Simulation summary

BaLuAgSe3 (space group Cmcm, #63); r²SCAN; ε_∞ (r2SCAN) 6.57
PtGaSe (space group P21/c, #14); r²SCAN; ε_∞ (r2SCAN) 20.96